First-principles data

vdW-DF3-opt2 run on Sn2Zn2LaBa (P-3m1), constrained to the BaSrZn2Sn2 lattice finished: near-Fermi-level density of states (DOS, window half-width ≈ 0.2 eV) = 0.490 states/eV per atom
hybrid DFT (HSE06) run on CuNi2Hf (I-4m2) finished: near-Fermi-level density of states (DOS, window half-width ≈ 0.2 eV) = 0.205 states/eV per atom, Fermi velocity averaged over the Fermi surface = 7.826 10⁵ m/s
hybrid DFT (HSE06) run on MoTiSiGe (Pmm2) finished: near-Fermi-level density of states (DOS, window half-width ≈ 0.2 eV) = 0.398 states/eV per atom
DFT (r2SCAN) run on Hf2GaC (R-3m) finished: near-Fermi-level density of states (DOS, window half-width ≈ 0.2 eV) = 0.258 states/eV per atom, Fermi velocity averaged over the Fermi surface = 6.953 10⁵ m/s
rMS-RPBEl run on ZrMoZn4 (F-43m), +0.5% biaxial strain in the (111) plane finished: near-Fermi-level density of states (DOS, window half-width ≈ 0.2 eV) = 0.456 states/eV per atom, E_strain = 0.200 meV/atom, mean in-plane stress σ_∥ (positive = tensile) = 1.303 GPa
r²SCAN+D3(BJ) run on AlZr6N (R-3) finished: near-Fermi-level density of states (DOS, window half-width ≈ 0.2 eV) = 0.840 states/eV per atom
hybrid DFT (HSE06) run on Pb5Si3 (Amm2) finished: near-Fermi-level density of states (DOS, window half-width ≈ 0.2 eV) = 0.388 states/eV per atom
r²SCAN-L run on NiSiP (F-43m) finished: near-Fermi-level density of states (DOS, window half-width ≈ 0.2 eV) = 0.536 states/eV per atom, Fermi velocity averaged over the Fermi surface = 5.605 10⁵ m/s
DFT (r2SCAN) run on Nb3Mo3Al2 (R32) finished: near-Fermi-level density of states (DOS, window half-width ≈ 0.2 eV) = 0.931 states/eV per atom
hybrid DFT (HSE06) run on InV2 (I4/mmm) finished: near-Fermi-level density of states (DOS, window half-width ≈ 0.2 eV) = 0.430 states/eV per atom, Fermi velocity averaged over the Fermi surface = 5.557 10⁵ m/s
hybrid DFT (HSE06) run on Ta2GaC MAX phase (P63/mmc), -2.4% biaxial strain in the (0001) plane finished: near-Fermi-level density of states (DOS, window half-width ≈ 0.2 eV) = 0.282 states/eV per atom, E_strain = 19.36 meV/atom, mean in-plane stress σ_∥ (positive = tensile) = -9.720 GPa
r²SCAN+SOC run on Cr2SrC2 (I4/mmm) finished: near-Fermi-level density of states (DOS, window half-width ≈ 0.2 eV) = 0.469 states/eV per atom, maximum site-projected spin moment = 2.073 Bohr magnetons, maximum absolute site-resolved orbital moment m_orb = 0.004 Bohr magnetons